* orthorhombic TiTa6Ru5 (space group #65): DFT (r2SCAN) Ti 3d orbital occupancy per atom 3.2, centre of gravity of the occupied Ti 3d states with respect to the Fermi energy -1.57 eV, Ta 5d orbital occupancy per atom 3.8, centre of gravity of the occupied Ta 5d states with respect to the Fermi energy -3.34 eV, Ru 4d orbital occupancy per atom 7.3, centre of gravity of the occupied Ru 4d states with respect to the Fermi energy -3.72 eV
* trigonal Pu2H2I3Br (space group #156): hybrid DFT (HSE06) calculated smallest direct band-gap energy Eg,dir 2.90 eV
* CaAcBiTe (space group R3m): r2SCAN+rVV10 conduction-band effective mass parallel to the ab plane 0.30 m_0, electron effective mass along c 0.28 m_0
* hexagonal Pd2AsTe (space group #187): DFT (r2SCAN) Te 5s orbital occupancy per atom 1.8, centre of gravity of the occupied Te 5s states with respect to the Fermi energy -12.03 eV, Te 5p orbital occupancy per atom 4.1, centre of gravity of the occupied Te 5p states with respect to the Fermi energy -4.00 eV
* orthorhombic YPd3In2 (space group #62): DFT (r2SCAN) Y 4d projected DOS at the Fermi level (states/eV per Y atom) 0.50, Pd 4d projected DOS at the Fermi level (states/eV per Pd atom) 0.17, In 5s projected DOS at the Fermi level (states/eV per In atom) 0.052, In 5p projected DOS at the Fermi level (states/eV per In atom) 0.39
* trigonal SrMnCr2O8 (space group #164): r2SCAN+U Mn 3d orbital occupancy per atom 5.1, occupied Mn 3d band center relative to the valence band maximum -2.21 eV, Cr 3d orbital occupancy per atom 3.9, occupied Cr 3d band center relative to the valence band maximum -4.82 eV, O 2p orbital occupancy per atom 4.8, occupied O 2p band center relative to the valence band maximum -3.33 eV
* monoclinic CoAl2Si2 (space group #12): DFT (r2SCAN) stiffness matrix element C11 284 GPa, stiffness matrix element C12 87.4 GPa, stiffness matrix element C13 70.8 GPa, stiffness matrix element C22 213 GPa, stiffness matrix element C23 88.1 GPa, stiffness matrix element C33 238 GPa
* tetragonal Cr2VO6 (space group #136): r2SCAN+U formation energy from the elements -2.23 eV atom⁻¹
* Sc4Cd3Al (space group P4/mmm): DFT (r2SCAN) average QTAIM charge of Sc 1.41 e, average QTAIM charge of Cd -1.40 e, average QTAIM charge of Al -1.42 e
* tetragonal CrIrAl5 (space group #123): DFT (r2SCAN) reflectance at a wavelength of 450 nm 47 %, reflectance at a wavelength of 550 nm 52 %, reflectance at a wavelength of 633 nm 56 %, reflectance at a wavelength of 650 nm 56 %
* tetragonal Rb2PaI2Cl4 (space group #139): hybrid DFT (HSE06) calculated bandgap energy 3.35 eV
* Mg2Cu3In3 (space group P63/mcm): DFT (r2SCAN) Cu 3d projected DOS at the Fermi level (states/eV per Cu atom) 0.062, In 5s projected DOS at the Fermi level (states/eV per In atom) 0.14, In 5p projected DOS at the Fermi level (states/eV per In atom) 0.33
* CsLiHgS2 (space group Cmme): r2SCAN+rVV10 nearest-neighbour bond length d(Hg–S) 2.33 Å, nearest-neighbour bond length d(Li–S) 2.51 Å, nearest-neighbour bond length d(Cs–S) 3.55 Å
* rhombohedral CoPt2Cu (space group #166): DFT (r2SCAN) Co spin moment magnitude (with SOC) 2.10 Bohr magnetons, Pt spin moment magnitude (with SOC) 0.19 Bohr magnetons, net spin magnetic moment including spin–orbit interaction 2.36 μB per formula unit
* Ba4Nd2Cd3Se10 (space group Cmc21): r2SCAN+rVV10 Ba 5p orbital occupancy per atom 6.0, occupied Ba 5p band center relative to the valence band maximum -12.40 eV, Nd 5d orbital occupancy per atom 1.9, Cd 4d orbital occupancy per atom 10, occupied Cd 4d band center relative to the valence band maximum -8.08 eV, Se 4p orbital occupancy per atom 5.1
* Y5Al2Sb (space group I4/mcm): DFT (r2SCAN) volume dependence of the magnetic moment, ∂ln m/∂ln V 2.93, bulk modulus 56.6 GPa
* orthorhombic ErPt (space group #62): DFT (r2SCAN) spectral position of the reflectivity minimum 540 nm, R_min at the reflectivity dip 42 %
* La2Ni3Ge (space group P-6m2): DFT (r2SCAN) V/N 20.1 Å3/atom
* VRh4Zn2Sn (space group P4/mmm): DFT (r2SCAN) vanadium electric field gradient (Vzz) -6.09 ×10²¹ V/m², V quadrupolar asymmetry parameter ηQ 0.00, magnitude of e²qQ/h at the V site 7.66 MHz, position of the highest-frequency peak in the vanadium NQR spectrum 1.64 MHz, rhodium electric field gradient (Vzz) 2.74 ×10²¹ V/m², Rh quadrupolar asymmetry parameter ηQ 0.67
* Ag3BiCd2O6 (space group C2/m): DFT (r2SCAN) shear modulus G 21.2 GPa, Young modulus 59.4 GPa, negative ratio of transverse to axial strain 0.40, crystal density 7.52 g/cc, bulk modulus 96.6 GPa, A^U 9.1
* orthorhombic ScZr3 (space group #59): DFT (r2SCAN) plasma frequency 3.12 eV, Fermi-surface rms average of vF 3.61 ×10⁵ m/s, product of electrical resistivity ρ and carrier mean free path λ 19.8 ×10⁻¹⁶ Ω m², plasma frequency along the direction where it is lowest 2.94 eV, plasma frequency along the direction where it is highest 3.38 eV, product of bulk resistivity and mean free path (ρ0λ) along the optimal axis 16.4 ×10⁻¹⁶ Ω m²
* tetragonal SrCo2Ge2 (space group #139): DFT (r2SCAN) (remark: metallic, and in good metals electrons carry most of the heat) electron thermal conductivity ke at room temperature (WF law) 45 W/(m K), B/G ratio 1.35, longitudinal wave velocity 4.65 km s⁻¹, transverse wave speed cT 2.84 km s⁻¹, average sound velocity 3.14 km s⁻¹, characteristic Debye temperature Θ 357 K, theoretical minimum κL 0.84 W/(m K)
* C16H12O2 (space group P21): r2SCAN+rVV10 B/G ratio 2.38, longitudinal wave velocity 3.77 km s⁻¹, transverse wave speed cT 1.96 km s⁻¹, average sound velocity 2.19 km s⁻¹, characteristic Debye temperature Θ 309 K, theoretical minimum κL 0.96 W/(m K)
* monoclinic Bi5Ga2O12 (space group #12): DFT (r2SCAN) saturation magnetization 0.044 T, spin polarization ratio at the Fermi level -70 %
* orthorhombic Y7SbS5 (space group #63): DFT (r2SCAN) centre of gravity of the occupied S 3p states with respect to the Fermi energy -5.39 eV
* monoclinic GdAl3(BO3)4 (GAB) (space group #5): DFT (r2SCAN) bulk modulus K 202 GPa
* MgHfPtCu (space group F-43m): DFT (r2SCAN) formation energy from the elements -0.64 eV atom⁻¹
* orthorhombic Ca4GaSi3 (space group #25): DFT (r2SCAN) stiffness matrix element C11 120 GPa, stiffness matrix element C12 27.0 GPa, stiffness matrix element C13 25.5 GPa, stiffness matrix element C22 100 GPa, stiffness matrix element C23 24.9 GPa, stiffness matrix element C33 101 GPa
* monoclinic Na2SrThBr8 (space group #10): r2SCAN+SOC SOC-induced valence-band spin splitting 0.00 meV, valence-band spin-splitting strength αv 0.00 eV Å, spin-orbit-induced spin splitting in the conduction band 0.00 meV, coefficient α of the linear-in-k spin splitting in the conduction band 0.00 eV Å
* hexagonal Ca2ZrIr3 (space group #194): DFT (r2SCAN) ρλ figure of merit along the worst transport axis 14.5 ×10⁻¹⁶ Ω m²
* cubic strontium manganite: hybrid DFT (HSE06) magnitude of the largest Mn magnetic moment within atomic spheres 2.54 Bohr magnetons; vs experimental value: ordered moment 2.6 μB (cubic perovskite, for Mn)
* tetragonal MgRh2In2 (space group #127): DFT (r2SCAN) V/N 17.9 Å3/atom